YAl3N4 in Cm was studied in HSE06 with spin-orbit coupling where it matters, at 300 K, where its valence-band DOS effective mass m_d* from HSE06 equals 5.80 m_0.
Within DFT-HSE06, ordered In0.5Ga0.5N in Pna2_1, No. 33 is found to have a valence-band DOS effective mass m_d* from HSE06 of 2.04 m_0, a hole Fermi surface complexity factor (HSE06) of 1.7, a minimum effective mass of holes over all directions at the HSE06 level of 1.34 m_0, a largest principal hole effective mass (HSE06) of 1.54 m_0, a minimum vertical separation between the two highest valence bands near the VBM (HSE06) of 0.01 eV and an assured hole Fermi surface complexity factor (HSE06) of 1.7.
Within HSE06 with spin-orbit coupling where it matters, at 300 K, SnP2S6 in R3, No. 146 is found to have a valence-band DOS effective mass m_d* from HSE06 of 4.27 m_0.
Within HSE06 with spin-orbit coupling where it matters, at 300 K, TlIn5S8 in Cm, No. 8 is found to have a valence-band DOS effective mass m_d* from HSE06 of 3.17 m_0.
Within HSE06 with spin-orbit coupling where it matters, at 300 K, BiGa2Te4 in P4/nnc, No. 126 is found to have a valence-band DOS effective mass m_d* from HSE06 of 1.14 m_0.
Ag2CdSnSeS3 in Pc, No. 7 (carriers: holes) was studied in HSE06 with spin-orbit coupling where it matters, at 300 K, where its valence-band DOS effective mass m_d* from HSE06 equals 1.21 m_0.
Within HSE06 with spin-orbit coupling where it matters, at 300 K, Tl2Hg3Te4 in C2/c, No. 15 is found to have a valence-band DOS effective mass m_d* from HSE06 of 0.44 m_0 and a m*_DOS,e (HSE06) of 0.18 m_0.
orthorhombic lithium thiogallate was studied in HSE06 with spin-orbit coupling where it matters, at 300 K, where its valence-band DOS effective mass m_d* from HSE06 equals 1.17 m_0.
Within DFT-HSE06, GaAl2N3 in Cm, No. 8 is found to have a valence-band DOS effective mass m_d* from HSE06 of 2.63 m_0, a hole Fermi surface complexity factor (HSE06) of 1.7, a minimum effective mass of holes over all directions at the HSE06 level of 1.31 m_0, a largest principal hole effective mass (HSE06) of 3.05 m_0, a minimum vertical separation between the two highest valence bands near the VBM (HSE06) of 0.01 eV and an assured hole Fermi surface complexity factor (HSE06) of 1.7.
Zn2Si2AsP3 in C2, No. 5 was studied in HSE06 with spin-orbit coupling where it matters, at 300 K, where its valence-band DOS effective mass m_d* from HSE06 equals 0.46 m_0.
Within HSE06 with spin-orbit coupling where it matters, at 300 K, Ag2ZnSiTe4 in I-4 (carriers: holes) is found to have a valence-band DOS effective mass m_d* from HSE06 of 0.41 m_0.
GaGeO3 in P-31m, No. 162 (carriers: holes) was studied in HSE06 with spin-orbit coupling where it matters, at 300 K, where its valence-band DOS effective mass m_d* from HSE06 equals 1.74 m_0.
Within HSE06 with spin-orbit coupling where it matters, at 300 K, Al2GeSe in I-42d, No. 122 (carriers: holes) is found to have a valence-band DOS effective mass m_d* from HSE06 of 2.15 m_0.
Within HSE06 with spin-orbit coupling where it matters, at 300 K, BiGa2S4 in P4/nnc, No. 126 is found to have a valence-band DOS effective mass m_d* from HSE06 of 3.79 m_0.
Within HSE06 with spin-orbit coupling where it matters, at 300 K, Mg2AuTaO6 in P2_1/m, No. 11 is found to have a valence-band DOS effective mass m_d* from HSE06 of 1.32 m_0.
monoclinic scandium oxyfluoride in P2_1/c, No. 14 was studied in HSE06 with spin-orbit coupling where it matters, at 300 K, where its valence-band DOS effective mass m_d* from HSE06 equals 8.03 m_0.
Zn2As2O7 in C2/m was studied in HSE06 with spin-orbit coupling where it matters, at 300 K, where its valence-band DOS effective mass m_d* from HSE06 equals 2.22 m_0.
orthorhombic distrontium silicide (carriers: holes) was studied in HSE06 with spin-orbit coupling where it matters, at 300 K, where its valence-band DOS effective mass m_d* from HSE06 equals 1.56 m_0.
ordered Mg0.5Cd0.5O in R-3m, No. 166 was studied in HSE06 with spin-orbit coupling where it matters, at 300 K, where its valence-band DOS effective mass m_d* from HSE06 equals 9.59 m_0.
Within HSE06 with spin-orbit coupling where it matters, at 300 K, RbLiZn3O4 in Cm, No. 8 (carriers: holes) is found to have a valence-band DOS effective mass m_d* from HSE06 of 2.66 m_0.
Within HSE06 with spin-orbit coupling where it matters, at 300 K, MgSc2O4 in Cmce, No. 64 is found to have a valence-band DOS effective mass m_d* from HSE06 of 3.80 m_0.
AlGeP in P3m1 was studied in HSE06 with spin-orbit coupling where it matters, at 300 K, where its valence-band DOS effective mass m_d* from HSE06 equals 0.46 m_0.
Within HSE06 with spin-orbit coupling where it matters, at 300 K, sodium yttrium sulfide (NaYS2) in R-3m, No. 166 is found to have a valence-band DOS effective mass m_d* from HSE06 of 1.26 m_0.
ullmannite-type IrSbS was studied in HSE06 with spin-orbit coupling where it matters, at 300 K, where its valence-band DOS effective mass m_d* from HSE06 equals 1.51 m_0.